Computed values

| Formula | Symmetry | Functional | Result |
|---|---|---|---|
| monoclinic CaNi2PaO6 (calcium nickel protactinium oxide) | P2_1, no. 4 | r²SCAN+U | J_s 0.092 T |
| Sr2Au2In | P4/mbm | r²SCAN | energy width ΔE of the hyperbolic window 0.00 eV; ⟨ε_2^inter⟩ (800–2500 nm) 24 |
| Ta3Mo2Rh | Cmmm | r²SCAN | real part of the relative permittivity at 633 nm 1.7; imaginary part of the dielectric function at 633 nm 39 |
| rhombohedral Bi2CdHfO6 (bismuth cadmium hafnium oxide) | R3, no. 146 | r²SCAN shifted to the HSE06 gap | refractive index for 589 nm light polarised normal to the c axis 2.37; refractive index for 589 nm light polarised parallel to the c-axis 2.29 |